| crystal | space group | case | theory | remark | result |
|---|---|---|---|---|---|
| PdNi (112̄0) surface | P3m1 | 7.9 Å film | r²SCAN | - | density of states within about 0.2 eV of the Fermi energy 0.888 states/eV per atom; spin polarization ratio near the Fermi energy -56.24 %; maximum atom-resolved spin moment 1.141 μB |
| Sc2FeC2 | C2/m | - | r2SCAN+rVV10 | - | density of states within about 0.2 eV of the Fermi energy 0.466 states/eV per atom; spin polarization ratio near the Fermi energy -26.73 %; maximum atom-resolved spin moment 1.800 μB |
| HfSc₂MnRu₂ | I4/mmm | - | MACE-MPA-0 (machine-learned potential) | - | VRH shear modulus G 61.44 GPa; aggregate Young's modulus Y (VRH) 152.2 GPa; highest Γ-point phonon frequency of the simulation cell 265.9 cm^-1; mixing enthalpy with respect to P4/mmm Sc₃MnRu₂ and P4/mmm Hf₃MnRu₂ 5.596 meV per atom; νH 0.239; longitudinal sound speed in the polycrystalline material 4.556 km s⁻¹ |
| SrCa₂YPt | P2/m | substitutional tungsten impurity at the strontium site, 1 in 6 | LDA | - | density of states within about 0.4 eV of the Fermi energy 0.941 states/eV per atom |
| TiV₂Nb₂Cr₂ | C2/m | - | mBEEF | - | density of states within about 0.4 eV of the Fermi energy 1.108 states/eV per atom |
| Mg₃Zn₄Se₇ | R3m | substitutional arsenic impurity at the selenium site (site 7 of 7), 1 in 21 | optB88-vdW | doubtful: it includes the strain energy of another functional's geometry | substitution energy 2.98 eV |
| TiAg₂Cu₃Al₄ | Cm | neutral interstitial boron atom, 30-atom cell, from the pure elements | PBEsol | - | formation energy 1.05 eV |
| CdZnGeO₄ | Cm | - | r²SCAN | - | cell length a 17.03 Å; cell length b 3.205 Å; c 6.077 Å |